Simulation summary

In0.3125Ga0.6875As0.375Sb0.625/In0.1875Al0.8125As0.125Sb0.875 on a (001) InAs substrate / HSE06 + SOC / electron barrier from the first layer into the second 0.841 eV / hole barrier from the first layer into the second 0.223 eV / calculated first layer's gap 0.308 eV / calculated second layer's gap 1.37 eV
GaAs/Ge on a (110) Ge substrate / HSE06 + SOC (remark: this method failed a lab check: barrier for electrons) / electron barrier from the first layer into the second -0.00792 eV [experiment: the interface of GaAs with Ge: conduction band offset 0.15 eV (in size, single crystal, approximate, non-degenerate Ge on non-degenerate GaAs, from heterojunction electrical characteristics)]
Ge/Si on a (001) Ge substrate / HSE06 + SOC / electron barrier from the first layer into the second -0.769 eV / hole barrier from the first layer into the second 0.522 eV / calculated first layer's gap 0.716 eV / calculated second layer's gap 0.469 eV [experiment: the interface of Si with Ge: conduction band offset 0.15 eV (in size, electron affinity difference from n-n heterojunction barriers, current density), valence band offset 0.83 eV (Ge's edge is the higher, (100) face, pseudomorphic, strained Ge on Si substrate, X-ray photoelectron spectroscopy)]
Sn0.09375Si0.90625/Si on a (001) Si0.75Ge0.25 substrate / HSE06 + SOC / electron barrier from the first layer into the second -0.130 eV / hole barrier from the first layer into the second 0.273 eV / calculated first layer's gap 0.818 eV / calculated second layer's gap 0.961 eV